clean (100) surface of TiN, reaction [C6H6N]* + MoO2Cl2 → Cl* + [C6H6N]MoO2Cl at a full inhibitor layer of aniline (bound by aniline → C6H6N* + ½ H2; 4.5 per nm²), slab cell with a surface area of 1.78 nm² by rev-vdW-DF2//r²SCAN+rVV10 (remark: not checked against measurements; from a constrained structure, not a true saddle; the top may be a constrained point on the way into the layer) -> saddle-point energy relative to the isolated reactants 1.33 eV
a-Al2O3 with a surface OH coverage of 7.2 per nm², reaction OH* + BuCCH → C6H9* + H2O (BuCCH = 1-hexyne), slab cell with a surface area of 1.11 nm² by r²SCAN+rVV10 (remark: this method missed its lab check on barriers; one patch of a glass that a learned potential made; the slab has a lower form) -> saddle-point energy relative to the isolated reactants 0.30 eV
a-SiO2 with a surface OH coverage of 4.1 per nm², reaction [C2H2N3]* + Hf(NMe2)4 → NMe2* + [C2H2N3]Hf(NMe2)3 (Hf(NMe2)4 = tetrakis(dimethylamido)hafnium) at a full inhibitor layer of 1,2,4-triazole (bound by triazole + OH* → C2H2N3* + H2O; 3.4 per nm²), slab cell with a surface area of 1.45 nm² by rev-vdW-DF2//r²SCAN+rVV10 (remark: not checked against measurements; from a constrained structure, not a true saddle; one patch of a glass that a learned potential made; the slab has a lower form) -> saddle-point energy relative to the isolated reactants -0.06 eV, surface reaction barrier starting from the adsorbed state 0.81 eV
Si40O70 model of amorphous SiOₓ with x = 1.75, reaction Si-O + HF → Si-F + H-O of one molecule with one Si-O bond, for cleavage of one 1.63 Å bond selected for a low transition-state energy, where the attacked Si has 4 O neighbors and the departing O has 2 Si neighbors, with an Si–O–Si angle of 119° by r²SCAN+rVV10 (remark: barely checked against measurements; the glass is a bond-switching model; probably about 0.2 eV too low, to judge by coupled cluster on molecules; the attacked bond doesn't fully break) -> saddle-point energy (isolated molecule + pristine glass taken as zero) 0.39 eV, reaction barrier measured from the molecule's most stable state beside the bond 0.78 eV
bare Ru(0001) surface, reaction [C2H5S]* + HfCp(NMe2)3 → NMe2* + [C2H5S]Hf(C5H5)(NMe2)2 (HfCp(NMe2)3 = (cyclopentadienyl)tris(dimethylamido)hafnium) at a full inhibitor layer of ethanethiol (bound by EtSH → C2H5S* + ½ H2; 6.3 per nm²), slab cell with a surface area of 1.57 nm² by r²SCAN+rVV10 (remark: not checked against measurements; a structure isn't fully relaxed; an inhibitor lifts off the surface, over an unknown barrier; from a constrained structure, not a true saddle) -> saddle-point energy relative to the isolated reactants 4.86 eV, surface reaction barrier starting from the adsorbed state 5.59 eV
bare Cu(111) surface, reaction Hf(OtBu)4 → Hf(OtBu)3* + OtBu* (Hf(OtBu)4 = tetrakis(tert-butoxo)hafnium) at a full inhibitor layer of ethanol (bound by EtOH → C2H5O* + ½ H2; 4.7 per nm²), less one molecule per cell,, slab cell with a surface area of 1.48 nm² by optB88-vdW//r²SCAN+rVV10 (remark: not checked against measurements; includes a rearrangement of the surface; the inhibitors move aside, over an unknown barrier) -> saddle-point energy relative to the isolated reactants 0.18 eV, surface reaction barrier starting from the adsorbed state 1.43 eV, inhibitor-induced shift in transition-state energy (inhibited minus uninhibited surface, each at its best site) 0.94 eV
amorphous AlN, reaction Al-N + H2 → Al-H + H-N of one molecule with one Al-N bond, mean over 2 typical bonds by r²SCAN on r²SCAN+rVV10 geometries (remark: barely checked against measurements; a learned potential made the glass; probably about 0.2 eV too low, to judge by coupled cluster on molecules; the search is unsure in glasses with a metal; many such bonds gave no path; the molecule may have easier ways to react; at some sites the attacked bond doesn't fully break) -> saddle-point energy (isolated molecule + pristine glass taken as zero) 2.52 eV
a-TiO2 with a surface OH coverage of 4.1 per nm², reaction O-H* + HfCl4 → O-HfCl3* + HCl at a full inhibitor layer of pyridine (bound by pyridine + H* → C5H6N*; 1.4 per nm²), less one molecule per cell,, slab cell with a surface area of 1.46 nm² by HSE06-D3(BJ)//r²SCAN+rVV10 (remark: not checked against measurements; one patch of a glass that a learned potential made) -> saddle-point energy relative to the isolated reactants -1.21 eV, surface reaction barrier starting from the adsorbed state 1.46 eV, inhibitor-induced shift in transition-state energy (inhibited minus uninhibited surface, each at its best site) 0.46 eV, reaction energy before product desorption, relative to the separated reactants -1.45 eV, ΔE_rxn (separated reactants → separated products) -1.02 eV
bare W(110) surface, reaction [S]* + Ta(NMe2)5 → NMe2* + [S]Ta(NMe2)4* (Ta(NMe2)5 = pentakis(dimethylamido)tantalum) at a full inhibitor layer of butanethiol (bound by BuSH → C4H9* + S* + ½ H2; 2.7 per nm²), less one molecule per cell,, slab cell with a surface area of 1.48 nm² by rev-vdW-DF2//r²SCAN+rVV10 (remark: not checked against measurements; from a constrained structure, not a true saddle) -> saddle-point energy relative to the isolated reactants 0.02 eV, surface reaction barrier starting from the adsorbed state 1.11 eV
organosilicate glass (SiCOH) with CH3/Si = 1/3 (Si30C10O55H30 model), reaction Si-CH3 + HF → Si-F + CH4 of one molecule with one Si-CH3 bond, one typical bond, r = 1.83 Å, θ(Si–C–X) = 110°/111°/112°, nearest neighbors of attacked Si: 3 O and 1 C, of leaving C: 3 H and 1 Si by r²SCAN on r²SCAN+rVV10 geometries (remark: barely checked against measurements; the glass is a bond-switching model; probably about 0.2 eV too low, to judge by coupled cluster on molecules) -> saddle-point energy (isolated molecule + pristine glass taken as zero) 1.52 eV, reaction barrier measured from the molecule's most stable state beside the bond 1.86 eV
bare Mo(110) surface, reaction MoO2Cl2 → MoOCl2* + O* at a full inhibitor layer of HCOOH (bound by HCOOH → CHO2* + ½ H2; 7.2 per nm²), slab cell with a surface area of 1.54 nm² by rev-vdW-DF2//r²SCAN+rVV10 (remark: not checked against measurements; from a constrained structure, not a true saddle) -> saddle-point energy relative to the isolated reactants -0.04 eV, inhibitor-induced shift in transition-state energy (inhibited minus uninhibited surface, each at its best site) 4.60 eV
amorphous Si3N4 with 4.3 NH2 and 4.3 NH per 100 Å² of surface, reaction [C4H7O2]* + Hf(NMe2)4 → NMe2* + [C4H7O2]Hf(NMe2)3 (Hf(NMe2)4 = tetrakis(dimethylamido)hafnium) at a full inhibitor layer of butanoic acid (bound by nPrCOOH + NH2* → C4H7O2* + NH3; 4.3 per nm²), slab cell with a surface area of 1.16 nm² by r²SCAN+rVV10 (remark: not checked against measurements; from a constrained structure, not a true saddle; its edge-sharing tetrahedra may be unusually reactive; one patch of a glass that a learned potential made; the slab has a lower form) -> saddle-point energy relative to the isolated reactants 3.95 eV, surface reaction barrier starting from the adsorbed state 4.69 eV
a-HfO2 with a surface OH coverage of 6.7 per nm², reaction [I]* + HfCp(NMe2)3 → NMe2* + [I]Hf(C5H5)(NMe2)2 (HfCp(NMe2)3 = (cyclopentadienyl)tris(dimethylamido)hafnium) at a full inhibitor layer of iodoethane (bound by EtI → C2H5* + I*; 1.7 per nm²), less one molecule per cell,, slab cell with a surface area of 1.19 nm² by optB88-vdW//r²SCAN+rVV10 (remark: not checked against measurements; one patch of a glass that a learned potential made) -> saddle-point energy relative to the isolated reactants 0.16 eV, surface reaction barrier starting from the adsorbed state 1.71 eV
a-Ta2O5 with a surface OH coverage of 4.7 per nm², reaction O-H* + HfI4 → O-HfI3* + HI, slab cell with a surface area of 1.27 nm² by rev-vdW-DF2//r²SCAN+rVV10 (remark: r2SCAN+rVV10 missed its lab check on barriers; one patch of a glass that a learned potential made; the slab has a lower form) -> saddle-point energy relative to the isolated reactants -1.40 eV
low-k organosilicate glass (SiCOH) with a 2:3 CH3:Si ratio (Si27C18O45H54 supercell), reaction Si-CH3 + H2 → Si-H + CH4 of one molecule with one Si-CH3 bond, at one 1.84 Å Si–C linkage selected for a low-energy saddle point, target Si bonded to 3 O and 1 C, leaving C to 3 H and 1 Si, with Si–C–X angles of 110°, 111° and 112° by rev-vdW-DF2 on r²SCAN+rVV10 geometries (remark: barely checked against measurements; the glass is a bond-switching model; other bonds change too; probably about 0.2 eV too low, to judge by coupled cluster on molecules) -> saddle-point energy (isolated molecule + pristine glass taken as zero) 2.88 eV, reaction barrier measured from the molecule's most stable state beside the bond 2.99 eV
hydroxylated m-ZrO2(-111), bridging OH coverage 4.5 nm⁻², reaction Ru(tmm)(CO)3 → Ru(tmm)(CO)2* + CO (Ru(tmm)(CO)3 = tricarbonyl(trimethylenemethane)ruthenium) at a full inhibitor layer of aniline (bound by aniline + OH* → C6H6N* + H2O; 2.3 per nm²), less one molecule per cell,, slab cell with a surface area of 1.33 nm² by optB88-vdW//r²SCAN+rVV10 (remark: not checked against measurements; an unconfirmed saddle) -> saddle-point energy relative to the isolated reactants 0.67 eV, surface reaction barrier starting from the adsorbed state 1.78 eV, inhibitor-induced shift in transition-state energy (inhibited minus uninhibited surface, each at its best site) 0.04 eV
amorphous SiOCN network in which 11% of the atoms are hydrogen (simulation cell Si40O40N18C10H14), reaction Si-O + H2 → Si-H + H-O of one molecule with one Si-O bond, representative scissile bond of 1.62 Å, attacked Si center bearing 3 O and 1 N, departing O 2-fold coordinated by Si with a bond angle of 120° by PBE0-D3(BJ) on r²SCAN+rVV10 geometries (remark: barely checked against measurements; the glass is a bond-switching model; probably about 0.2 eV too low, to judge by coupled cluster on molecules; the attacked bond doesn't fully break) -> saddle-point energy (isolated molecule + pristine glass taken as zero) 2.70 eV, reaction barrier measured from the molecule's most stable state beside the bond 2.82 eV
bare Co(0001) surface, reaction Hf(NO3)4 → HfN4O12* (with its ring open), slab cell with a surface area of 0.84 nm² by rev-vdW-DF2//r²SCAN+rVV10 (remark: r2SCAN+rVV10 missed its lab check on barriers; a lower path may exist) -> saddle-point energy relative to the isolated reactants -2.06 eV
Si44N62H26 model of a-SiN:H with 20% hydrogen content, reaction Si-N + HF → Si-F + H-N of one molecule with one Si-N bond, at one 1.78 Å bond chosen for a low-lying TS, where the attacked Si has 4 N neighbors and the leaving N has 1 H and 2 Si, at 112° and 133° to the bond by r²SCAN on r²SCAN+rVV10 geometries (remark: barely checked against measurements; the glass is a bond-switching model; probably about 0.2 eV too low, to judge by coupled cluster on molecules; the highest of 2 saddles; the attacked bond doesn't fully break; a higher saddle may lie on the way) -> saddle-point energy (isolated molecule + pristine glass taken as zero) -0.20 eV, reaction barrier measured from the molecule's most stable state beside the bond 0.25 eV
amorphous WO3, OH coverage 4.1 nm⁻² (native WOx model), reaction O-[C5H13O2Si]* + Ru(EtCp)2 → O-Ru(EtCp)* + [C5H13O2Si]EtCp (Ru(EtCp)2 = bis(ethylcyclopentadienyl)ruthenium) at a full inhibitor layer of trimethoxy(propyl)silane (bound by Si(nPr)(OMe)3 + H* → SiC5H13O2* + CH4O; 2.0 per nm²), less one molecule per cell,, slab cell with a surface area of 1.46 nm² by HSE06-D3(BJ)//r²SCAN+rVV10 (remark: not checked against measurements; from a constrained structure, not a true saddle; one patch of a glass that a learned potential made) -> saddle-point energy relative to the isolated reactants 4.14 eV, surface reaction barrier starting from the adsorbed state 5.31 eV
bare Pt(111) surface, reaction [C6H15O3Si]* + Hf(NMe2)4 → NMe2* + [C6H15O3Si]Hf(NMe2)3* (Hf(NMe2)4 = tetrakis(dimethylamido)hafnium) at a full inhibitor layer of trimethoxy(propyl)silane (bound by Si(nPr)(OMe)3 → SiC6H15O3* + ½ H2; 1.8 per nm²), slab cell with a surface area of 1.67 nm² by optB88-vdW//r²SCAN+rVV10 (remark: not checked against measurements; an unconfirmed saddle) -> saddle-point energy relative to the isolated reactants 0.15 eV, surface reaction barrier starting from the adsorbed state 1.16 eV
glassy Si4O5N2, reaction Si-N + H2O → Si-OH + H-N of one molecule with one Si-N bond, lowest identified by screening such bonds by rev-vdW-DF2 on r²SCAN+rVV10 geometries (remark: barely checked against measurements; a learned potential made the glass; probably about 0.2 eV too low, to judge by coupled cluster on molecules; the attacked bond doesn't fully break) -> saddle-point energy (isolated molecule + pristine glass taken as zero) 0.03 eV